According to r2SCAN, tetragonal LiPt3Sn4Sr2 (P-4m2, #115) has a volume of 23.3 A^3/atom.